## gaseous (COF)2, name: oxalyl fluoride
CCSD(T)//ωB97X-D3(BJ) results
remark: not checked against measurements
vertical electron affinity (VEA): 0.63 eV
anion vertical electron detachment energy (VEDE): 1.85 eV

## gaseous SnH2I2, name: dihydridodiiodotin
r2SCAN-D4//ωB97X-D3(BJ) results
remark: not checked against measurements; probably a little low, as the bonds to iodine come out too short
vertical electron affinity (VEA): 0.51 eV
anion vertical electron detachment energy (VEDE): 2.82 eV

## gaseous Ni(N2), name: (dinitrogen)nickel
ωB97M-V//ωB97X-D3(BJ) results
remark: not checked against measurements; the double hybrid and the other functionals disagree
vertical electron affinity (VEA): 0.37 eV

## gaseous WCl5(OiPr), name: pentachloro(isopropoxo)tungsten
ωB97M-V//ωB97X-D3(BJ) results
remark: not checked against measurements; far from the other functionals
vertical electron affinity (VEA): 3.71 eV
adiabatic electron affinity EA_ad: 3.99 eV
anion vertical electron detachment energy (VEDE): 4.17 eV

## gaseous MoCl5(NHMe), name: pentachloro(methylamido)molybdenum
ωB97M-V//ωB97X-D3(BJ) results
remark: not checked against measurements; far from the other functionals
vertical electron affinity (VEA): 4.28 eV
adiabatic electron affinity EA_ad: 4.59 eV
anion vertical electron detachment energy (VEDE): 4.76 eV

## gaseous MoF2(NH2), name: amidodifluoromolybdenum
B2GP-PLYP-D3(BJ)//ωB97X-D3(BJ) results
remark: not checked against measurements; spin-contaminated
vertical electron affinity (VEA): 0.65 eV

## gaseous MoCl2(NMe2), name: dichloro(dimethylamido)molybdenum
B2GP-PLYP-D3(BJ)//ωB97X-D3(BJ) results
remark: not checked against measurements
vertical electron affinity (VEA): 0.84 eV
adiabatic electron affinity EA_ad: 1.21 eV

## gaseous NiI2, name: nickel diiodide
ωB97M-V//ωB97X-D3(BJ) results
remark: not checked against measurements; not a one-electron transition, so may not be a spectrum's first strong band; probably a little low, as the bonds to iodine come out too short
vertical electron affinity (VEA): 3.38 eV
anion vertical electron detachment energy (VEDE): 3.46 eV

## gaseous MoMeF2, name: difluoro(methyl)molybdenum
B2GP-PLYP-D3(BJ)//ωB97X-D3(BJ) results
remark: not checked against measurements; spin-contaminated
vertical electron affinity (VEA): 0.69 eV

## gaseous Cr(CO)3, name: tricarbonylchromium
r2SCAN-D4//ωB97X-D3(BJ) results
remark: not checked against measurements; a ground state's spin is unsure
vertical electron affinity (VEA): 1.42 eV
adiabatic electron affinity EA_ad: 1.62 eV
anion vertical electron detachment energy (VEDE): 1.65 eV

## gaseous TiCl2(OEt), name: dichloro(ethoxo)titanium
CCSD(T)//ωB97X-D3(BJ) results
remark: not checked against measurements
vertical electron affinity (VEA): 0.83 eV
adiabatic electron affinity EA_ad: 1.19 eV
anion vertical electron detachment energy (VEDE): 1.68 eV

## gaseous SnMeI, name: iodo(methyl)tin
PBE0-D3(BJ)//ωB97X-D3(BJ) results
remark: not checked against measurements; probably a little low, as the bonds to iodine come out too short
vertical electron affinity (VEA): 1.20 eV
anion vertical electron detachment energy (VEDE): 1.41 eV

## gaseous BaI, name: barium monoiodide
B2GP-PLYP-D3(BJ)//ωB97X-D3(BJ) results
remark: not checked against measurements; the neutral has a lower form; probably a little low, as the bonds to iodine come out too short
vertical electron affinity (VEA): 0.94 eV

## gaseous InI3, name: indium triiodide
B2GP-PLYP-D3(BJ)//ωB97X-D3(BJ) results
remark: not checked against measurements; probably a little low, as the bonds to iodine come out too short
vertical electron affinity (VEA): 1.22 eV
anion vertical electron detachment energy (VEDE): 3.04 eV

## gaseous RuI2(CO)2, name: dicarbonyldiiodoruthenium
r2SCAN-D4//ωB97X-D3(BJ) results
remark: not checked against measurements; probably a little low, as the bonds to iodine come out too short
vertical electron affinity (VEA): 2.22 eV
anion vertical electron detachment energy (VEDE): 3.89 eV

## gaseous Co(C2Me2)(CO)(NO), name: (2-butyne)(carbonyl)(nitrosyl)cobalt
r2SCAN-D4//ωB97X-D3(BJ) results
remark: not checked against measurements; the double hybrid and the other functionals disagree
vertical electron affinity (VEA): 0.58 eV
adiabatic electron affinity EA_ad: 0.69 eV

## gaseous TiOI2, name: diiodooxotitanium
B2GP-PLYP-D3(BJ)//ωB97X-D3(BJ) results
remark: not checked against measurements; probably a little low, as the bonds to iodine come out too short
vertical electron affinity (VEA): 2.21 eV
anion vertical electron detachment energy (VEDE): 2.61 eV

## gaseous SbCl2I, name: dichloroiodoantimony
CCSD(T)//ωB97X-D3(BJ) results
remark: not checked against measurements; probably a little low, as the bonds to iodine come out too short
vertical electron affinity (VEA): 0.57 eV
anion vertical electron detachment energy (VEDE): 3.57 eV

## gaseous Cr(OH)2, name: dihydroxochromium
ωB97M-V//ωB97X-D3(BJ) results
remark: not checked against measurements; spin-contaminated
vertical electron affinity (VEA): 0.49 eV

## gaseous Si3Cl8, name: octachlorotrisilane
PBE0-D3(BJ)//ωB97X-D3(BJ) results
remark: not checked against measurements
vertical electron affinity (VEA): 0.60 eV
anion vertical electron detachment energy (VEDE): 2.83 eV

## gaseous WI5, name: tungsten pentaiodide
CCSD(T)//ωB97X-D3(BJ) results
remark: not checked against measurements; probably a little low, as the bonds to iodine come out too short
vertical electron affinity (VEA): 3.05 eV
anion vertical electron detachment energy (VEDE): 3.44 eV

## gaseous GeBr2I, name: dibromoiodogermyl radical
CCSD(T)//ωB97X-D3(BJ) results
remark: not checked against measurements; probably a little low, as the bonds to iodine come out too short
vertical electron affinity (VEA): 3.03 eV
anion vertical electron detachment energy (VEDE): 4.25 eV

## gaseous SnCl2I, name: dichloroiodotin
B2GP-PLYP-D3(BJ)//ωB97X-D3(BJ) results
remark: not checked against measurements; probably a little low, as the bonds to iodine come out too short
vertical electron affinity (VEA): 3.27 eV
anion vertical electron detachment energy (VEDE): 4.33 eV

## gaseous BI, name: boron monoiodide
PBE0-D3(BJ)//ωB97X-D3(BJ) results
remark: not checked against measurements
vertical electron affinity (VEA): 0.53 eV
adiabatic electron affinity EA_ad: 0.74 eV
anion vertical electron detachment energy (VEDE): 0.97 eV

## gaseous CoI, name: cobalt monoiodide
PBE0-D3(BJ)//ωB97X-D3(BJ) results
remark: not checked against measurements; probably a little low, as the bonds to iodine come out too short
vertical electron affinity (VEA): 1.45 eV

## gaseous ZrBr, name: zirconium monobromide
B2GP-PLYP-D3(BJ)//ωB97X-D3(BJ) results
remark: not checked against measurements; a ground state's spin is unsure; spin-contaminated
vertical electron affinity (VEA): 1.06 eV
adiabatic electron affinity EA_ad: 1.13 eV

## gaseous TiBr2, name: titanium dibromide
B2GP-PLYP-D3(BJ)//ωB97X-D3(BJ) results
remark: not checked against measurements; spin-contaminated
vertical electron affinity (VEA): 1.20 eV

## gaseous PtS, name: platinum monosulfide
CCSD(T)//ωB97X-D3(BJ) results
remark: not checked against measurements; includes a large, rough spin-orbit shift
vertical electron affinity (VEA): 2.16 eV
adiabatic electron affinity EA_ad: 2.19 eV
anion vertical electron detachment energy (VEDE): 2.23 eV

## gaseous PdO, name: palladium monoxide
ωB97M-V//ωB97X-D3(BJ) results
remark: not checked against measurements; unsure, as CCSD(T) disagrees
vertical electron affinity (VEA): 1.40 eV
adiabatic electron affinity EA_ad: 1.40 eV
anion vertical electron detachment energy (VEDE): 1.41 eV

## gaseous LaBr, name: lanthanum monobromide
B2GP-PLYP-D3(BJ)//ωB97X-D3(BJ) results
remark: not checked against measurements; a ground state's spin is unsure; spin-contaminated
vertical electron affinity (VEA): 0.84 eV
adiabatic electron affinity EA_ad: 0.92 eV

## gaseous AlF2Cl, name: chlorodifluoroaluminium
r2SCAN-D4//ωB97X-D3(BJ) results
remark: not checked against measurements
vertical electron affinity (VEA): 0.23 eV
adiabatic electron affinity EA_ad: 1.22 eV
anion vertical electron detachment energy (VEDE): 2.42 eV

## gaseous GaHI2, name: hydridodiiodogallium
CCSD(T)//ωB97X-D3(BJ) results
remark: not checked against measurements; probably a little low, as the bonds to iodine come out too short
vertical electron affinity (VEA): 0.51 eV
anion vertical electron detachment energy (VEDE): 2.48 eV